Computed values

rhombohedral scandium zirconium titanium nitride (Sc$_{3}$ZrTiN$_{5}$) (space group R3m, #160) by DFT (r2SCAN) -> magnetic moment 0.00 μB per atom